DFT results

ScNiAlN (space group P4/nmm) / HSE06 hybrid DFT / theoretical band gap: 0.0 eV
PtV₂(001) slab (space group Fmmm, No. 69), slab thickness = 11.7 Å / r2SCAN meta-GGA / theoretical band gap: 0.0 eV